Simulation summary

Within r²SCAN+rVV10, the etch step (*Ge)GeCl3 + Cl2(g) → *GeCl + GeCl4(g) (Cl2 breaking the last Ge-Ge back bond; once the site has reacted with 2 HCl) on Ge(111):H (1 H per top Ge) (1.25 nm² cell) (remark: may include the relief of strain in an etched pit) is found to have a final-state length of the newly formed Ge–Cl bond of 2.26 Å.
A H_i center in MgO (Fm-3m) (net spin 1 μB at charge 0 and 0 μB at charge -1) was studied in r²SCAN (remark: one charge is never the lowest (negative U); such values missed their lab check), where its lattice relaxation energy in charge state 0, starting from the relaxed structure of charge state -1 equals 1.72 eV, its Huang–Rhys S of the final charge state 0 after a vertical transition at the geometry of charge state -1 equals 26, its ħΩ (charge 0, 0/-1 configuration coordinate) equals 61 meV, its lattice relaxation energy in charge state -1, starting from the relaxed structure of charge state 0 equals 1.92 eV, its Huang–Rhys S of the final charge state -1 after a vertical transition at the geometry of charge state 0 equals 27 and its ħΩ (charge -1, 0/-1 configuration coordinate) equals 67 meV.
the second intermediate in the aqueous cleavage of the Si-O bond of Si(OSiH3)3-OSiH3 (a cluster model of SiO2) by two HF (3 further explicit waters, etchant at 1 mol/L, its parts already together, associative path; at this point: adduct) was studied in ωB97M-V/SMD//B3LYP-D4, where its Wiberg index of the scissile Si–O bond to the leaving group equals 0.69, its net atomic charge of the silicon centre from intrinsic atomic orbitals equals 1.91 e, its q_IAO(leaving O) equals -1.00 e and its Si-F Wiberg bond order (new bond) equals 0.49.
An O atom (bonded to 3 Ga at 1.81 to 1.95 Å) in amorphous Ga-Zn-O with Ga:Zn = 2:1 (defect-free, quenched sample 3) was studied in r²SCAN (remark: such values missed their lab check; a learned potential made the glass), where its ¹⁷O quadrupole coupling C_Q (eQV_zz/h) equals 3.97 MHz and its EFG asymmetry parameter η equals 0.23.
A Sb_C center in CMo2 (Pbcn) was studied in r²SCAN, where its q_Bader(Sb) equals -0.29 e, its atomic magnetic moment of antimony equals 0 Bohr magnetons, its defect relaxation volume equals 18.6 Å^3, its shortest Sb-Mo interatomic distance equals 2.47 Å and its shortest Sb-C interatomic distance equals 2.75 Å.
Within r²SCAN, an In atom (bonded to 5 O; 2.26 Å from the defect) at an O vacancy with one H 3.6 Å away (charge -1; as H on metal; the missing O was bonded to 3 In and 1 Zn; the metals nearest to the vacant site are In at 1.7 Å, In at 2.0 Å, In at 2.3 Å, In at 3.5 Å and In at 3.9 Å) in amorphous phase of In-Ga-Zn-O with 10:1:1 cation stoichiometry (remark: such values missed their lab check, which had only other elements; a learned potential made the glass; it may ionize in a larger cell; metals trap two of the electrons, and in HSE06 such forms are almost never as stable as charge +1) is found to have an indium-115 quadrupolar coupling C_Q of 295 MHz and an EFG asymmetry parameter η of 0.29.
a bilayer of GaSe-type Ga2SeTe (Se-Ga-Ga-Te from the bottom) on GaSe-type Ga2SeTe (Te-Ga-Ga-Se from the bottom) in AbbA AccA stacking (sites lettered from the bottom, anions in capitals) was studied in optB86b-vdW (remark: not checked against measurements; sensitive to the choice of valence shells), where its stacking energy relative to AbbA BaaB equals 79.27 meV per unit cell and its d_int (distance between the layers' facing atomic planes) equals 3.878 Å.
Pmc21 MgZnO2 doped with 1.3×10^21 cm^-3 Sb on Mg sites (6.25% substitution) (ordered alloy, periodic array of neutral dopants, at the undoped r2SCAN lattice, site symmetry m, no spin-orbit coupling) was studied in LAK on r²SCAN geometries (remark: the same calculation in HSE06 missed its lab check; another form is close in energy, and other methods may prefer it), where its computed carrier-induced bandgap shift at matched electron density (undoped host, uniform neutralising background) equals -0.011 eV, its optical band gap widening (undoped host, same electron concentration, jellium background) equals 1.085 eV, its Drude effective mass of the pure host with as many conduction electrons on a homogeneous positive background equals 0.504 m_e and its bare free-carrier plasmon energy of the impurity-free host with the same number of added electrons in jellium equals 1.90 eV.
Within HSE06, vanadium incorporated on the Al sublattice in corundum (Al2O3) (net spin 1 μB at charge +1 and 2 μB at charge 0) (remark: such values missed their lab check) is found to have an emission FWHM at 0 K for electron capture in charge state +1 of 0.80 eV and a FWHM at 0 K of the luminescence from hole capture by a centre of charge 0 of 0.73 eV.
An In atom (neighbours O at 1.98, 2.06 and 2.09 Å; H at 1.90 Å; nearest metal Zn at 3.31 Å; 1.9 Å from the defect) at an O vacancy holding one H (charge 0; as H on metal; the missing O was bonded to 2 In, 1 Ga and 1 Zn; nearest metals Zn at 1.7 Å, Ga at 1.9 Å, In at 2.3 Å, In at 2.6 Å and In at 3.9 Å) in InGaZnO4 in a low-density amorphous state at 5.24 g/cm³ was studied in r²SCAN (remark: not checked against measurements; a learned potential made the glass; this method's Ga and In couplings were 30 to 70% too small in two measured radicals; the isotropic part lacks core polarization; this form is never the stable one in HSE06), where its isotropic hyperfine interaction with the indium-115 nucleus equals 468 MHz, its A_min(¹¹⁵In) (hyperfine principal value of smallest magnitude) equals 433 MHz, its intermediate-magnitude principal value of the ¹¹⁵In hyperfine tensor equals 436 MHz and its largest-magnitude principal value of the ¹¹⁵In hyperfine tensor equals 534 MHz.
The band of the Si-O stretch of OH bonded to Hf and Si (one mode per cell) at the reacting site before the step O-HfCl3* + N2H4 → O-HfCl2(NHNH2)* + HCl (earlier: HfCl4 binds at O-H and loses Cl as HCl) on α-cristobalite SiO2(101) with 4.9 single silanols per nm² (1.6 nm² cell) was studied in PBEsol (remark: such values missed their lab check in r2SCAN+rVV10; less sure, as it couples to atoms that were held), where its harm. freq. equals 807 cm^-1.
Within DD-PBE0 on HSE06 geometries, a Sc_Si center in 4H-CSi (4H polytype, charge 0, spin 1/2, on the quasi-cubic site of Si, about Cs symmetry, nucleus: C with 4 Si at 1.87 to 1.90 Å, 2.82 Å from the atom with the most spin, mean of 2 alike) is found to have a ¹³C Fermi contact term a of 9.33 MHz, a ¹³C anisotropic hyperfine parameter b (A∥ = a + 2b) of 7.73 MHz and a N↑ − N↓ in the atom's Voronoi cell of 0.068 electrons.